Simulation summary

1. Ge interstitial in a-Ni50Zr50, initial guess: largest voids, structure relaxed, mean across sites: PBEsol on r²SCAN geometries (remark: not checked against measurements; a learned potential made the glass) solution energy relative to bulk Ge -0.96 eV
2. Au dissolved interstitially in amorphous silicon nitride SiN:H with 20% H, charge state -1, EF at midgap, averaged over the lowest-energy site of each cell: HSE06 on r²SCAN geometries (remark: not checked against measurements; the glass is a bond-switching model) incorporation energy relative to an isolated Au atom -1.24 eV
3. cobalt monoaluminide (CoAl) in Pm-3m, interstitial Ar atom, lowest-energy site, Ar coordinated by 2 Co and 4 Al, relative to Ar gas: PBEsol on rescaled r²SCAN geometries (remark: not checked against measurements; run without spin, though r2SCAN would give the crystal moments; the small cell strains the interstitial, raising its energy) dissolution energy neglecting zero-point vibrations 12.73 eV, solution energy including r2SCAN zero-point energy 12.80 eV
4. amorphous La2Si2O7, one Kr atom, at one cell's lowest site, centred 2.49 Å from the nearest atom of the undisturbed glass, closest contact Kr to O 2.70 Å: PBE0-D3(BJ) on r²SCAN+rVV10 geometries (remark: not checked against measurements; a learned potential made the glass) insertion energy (from the gas phase, negative when bound) 1.01 eV
5. amorphous SnO2, one triplet O2 molecule, at one cell's lowest site, centred 1.28 Å from the nearest atom of the undisturbed glass, closest contact O to O 2.34 Å: rev-vdW-DF2 on r²SCAN+rVV10 geometries (remark: not checked against measurements; a learned potential made the glass; bonds of the glass change; the search can miss sites where the gas takes an electron or reacts) insertion energy (from the gas phase, negative when bound) 1.38 eV
6. iridium monosilicide (IrSi) in Pnma, phosphorus trapped by the silicon vacancy, 6 Ir and 2 Si around the P atom, energy to form the vacancy counted, P2 gas as the P source, removed Si placed in a pure Si reservoir: r2SCAN (remark: not checked against measurements) dissolution energy neglecting zero-point vibrations -0.65 eV, heat of solution with zero-point correction -0.61 eV
7. cobalt disilicide (CoSi2) in Fm-3m, Nb-on-Si substitution, chemical-potential range limited by precipitation of the pure elements or by vacancies forming spontaneously, without other compounds as competing phases: r2SCAN (remark: not checked against measurements) defect formation energy of dissolved Nb, Co-rich chemical potentials, bulk Nb reference -0.04 eV, defect formation energy of dissolved Nb, Si-rich chemical potentials, bulk Nb reference 0.58 eV
8. rhodium aluminide (RhAl) in Pm-3m, Si-on-Rh substitution, chemical-potential range limited by precipitation of the pure elements or by vacancies forming spontaneously, without other compounds as competing phases: optB86b-vdW on r²SCAN geometries (remark: not checked against measurements) defect formation energy of dissolved Si, Rh-rich chemical potentials, bulk Si reference 3.38 eV, defect formation energy of dissolved Si, Al-rich chemical potentials, bulk Si reference 1.64 eV
9. AlTi2N in P6_3/mmc, K-on-Ti substitution: optB86b-vdW on r²SCAN geometries (remark: not checked against measurements) heat of solution of potassium (references: bulk K and bulk Ti) 5.73 eV
10. zirconium monocarbide (ZrC) in Fm-3m, Mg-on-Zr substitution, chemical-potential range limited by precipitation of the pure elements or by vacancies forming spontaneously, without other compounds as competing phases: RPBE on r²SCAN geometries (remark: not checked against measurements) defect formation energy of dissolved Mg, Zr-rich chemical potentials, bulk Mg reference 3.43 eV, defect formation energy of dissolved Mg, C-rich chemical potentials, bulk Mg reference 2.56 eV
11. zirconium boride (ZrB2) in P6/mmm, Mn-on-Zr substitution: optB86b-vdW on r²SCAN geometries (remark: not checked against measurements; may not be converged with the cell's size) heat of solution of manganese (references: bulk Mn and bulk Zr) 3.52 eV
12. divanadium nitride (V2N) in P-31m, In-on-vanadium substitution, chemical-potential range limited by precipitation of the pure elements or by vacancies forming spontaneously, without other compounds as competing phases: PBEsol on r²SCAN geometries (remark: not checked against measurements) defect formation energy of dissolved In, V-rich chemical potentials, bulk In reference 4.24 eV, defect formation energy of dissolved In, N-rich chemical potentials, bulk In reference 2.55 eV
13. excess W atom in a SiC:H dielectric with 42% H, charge state +2, EF at midgap, averaged over the lowest-energy site of each cell: r²SCAN+rVV10 on r²SCAN geometries (remark: not checked against measurements; the glass is a bond-switching model) solution energy relative to bulk W 5.74 eV, incorporation energy relative to an isolated W atom -2.61 eV
14. Ru in P63/mmc, Ir on Ru's site: RPBE on r²SCAN geometries (remark: not checked against measurements) solution energy of Ir relative to bulk Ir -0.25 eV
15. Pb dissolved interstitially in amorphous silicon nitride SiN:H with 20% H, charge state +1, EF at midgap, averaged over the lowest-energy site of each cell: DD-PBE0 on r²SCAN geometries (remark: not checked against measurements; the glass is a bond-switching model; the guest binds to a flaw of the glass in some cells) incorporation energy relative to an isolated Pb atom -0.59 eV
16. Zr dissolved interstitially in amorphous silicon nitride SiN:H with 20% H, charge state +3, EF at midgap, averaged over the lowest-energy site of each cell: r²SCAN+rVV10 on r²SCAN geometries (remark: not checked against measurements; the glass is a bond-switching model) solution energy relative to bulk Zr 2.04 eV, incorporation energy relative to an isolated Zr atom -3.92 eV
17. Mo3Si in Pm-3n, Ar trapped at a vacancy of Si, Ar next to 12 Mo, including the vacancy's formation, Ar taken from Ar gas, removed Si referred to the pure element: r²SCAN+rVV10 on rescaled r²SCAN geometries (remark: not checked against measurements) dissolution energy neglecting zero-point vibrations 10.73 eV, solution energy including r2SCAN zero-point energy 10.75 eV
18. Au interstitial in a-WSi2, initial guess: largest voids, structure relaxed, mean across sites: RPBE on r²SCAN geometries (remark: not checked against measurements; a learned potential made the glass) solution energy relative to bulk Au 0.48 eV
19. Pd interstitial in a-Ni50Zr50, initial guess: largest voids, structure relaxed, mean across sites: RPBE on r²SCAN geometries (remark: not checked against measurements; a learned potential made the glass) solution energy relative to bulk Pd -0.74 eV, solution energy at the easiest hop's saddle against bulk Pd 0.16 eV
20. molybdenum mononitride (MoN) in Pnma, Fe-on-N substitution: optB86b-vdW on r²SCAN geometries (remark: not checked against measurements; the perfect host can distort, which makes this less sure) solution energy of Fe relative to bulk Fe and N2 4.91 eV
21. purple gold (AuAl2) in Fm-3m, Ir-on-Al substitution: r2SCAN (remark: not checked against measurements) heat of solution of iridium (references: bulk Ir and bulk Al) 1.72 eV
22. Mo interstitial in a-La2Si2O7, charge state +3, EF at midgap, averaged over the lowest-energy site of each cell: PBEsol on r²SCAN geometries (remark: not checked against measurements; a learned potential made the glass) solution energy relative to bulk Mo 1.16 eV, incorporation energy relative to an isolated Mo atom -5.96 eV
23. TaTiN2 in I4_1/amd, interstitial Si atom, ordered alloy: r2SCAN (remark: not checked against measurements; it pushes an atom of N off its site) solution energy of Si relative to bulk Si 7.92 eV
24. niobium(IV) carbide (NbC) in Fm-3m, Be-on-Nb substitution: RPBE on r²SCAN geometries (remark: not checked against measurements; the ideal crystal is unstable in this method) heat of solution of beryllium (references: bulk Be and bulk Nb) 3.03 eV
25. ditantalum carbide (Ta2C) in P-3m1, Pd-on-C substitution: RPBE on r²SCAN geometries (remark: not checked against measurements) Pd impurity formation energy, referenced to bulk Pd and diamond 6.68 eV
26. an extra Rh atom in amorphous Sc2O3, charge +1, Fermi level at mid-gap, mean over cells' lowest sites: PBEsol on r²SCAN geometries (remark: not checked against measurements; a learned potential made the glass; the glass settled further in some cells) solution energy relative to bulk Rh 1.91 eV, incorporation energy relative to an isolated Rh atom -4.76 eV
27. molybdenum hemicarbide (Mo2C) in Pbcn, Na-on-Mo substitution: optB86b-vdW on r²SCAN geometries (remark: not checked against measurements) heat of solution of sodium (references: bulk Na and bulk Mo) 2.63 eV
28. WSi2 in I4/mmm, Fe on Si's site: RPBE on r²SCAN geometries (remark: not checked against measurements; may not be converged with the cell's size) heat of solution of iron (references: bulk Fe and bulk Si) 1.55 eV
29. tantalum disilicide (TaSi2) in P6_222, interstitial Be atom: r2SCAN (remark: not checked against measurements) solution energy of Be relative to bulk Be 1.76 eV
30. non-crystalline GeSe2, one Ne atom, site of lowest insertion energy in one supercell, nearest atom of the unperturbed glass 3.45 Å from its center, tightest contact Ne–Se 3.50 Å: r²SCAN on r²SCAN+rVV10 geometries (remark: not checked against measurements; a learned potential made the glass) insertion energy (from the gas phase, negative when bound) -0.04 eV
31. titanium monocarbide (TiC) in Fm-3m, Ir-on-Ti substitution, chemical-potential range limited by precipitation of the pure elements or by vacancies forming spontaneously, without other compounds as competing phases: PBEsol on r²SCAN geometries (remark: not checked against measurements) defect formation energy of dissolved Ir, Ti-rich chemical potentials, bulk Ir reference 2.42 eV, defect formation energy of dissolved Ir, C-rich chemical potentials, bulk Ir reference 1.75 eV
32. Ge interstitial in a-Cu50Ta50, initial guess: largest voids, structure relaxed, mean across sites: r2SCAN (remark: not checked against measurements; a learned potential made the glass) solution energy relative to bulk Ge -0.22 eV, solution energy at the easiest hop's saddle against bulk Ge 0.66 eV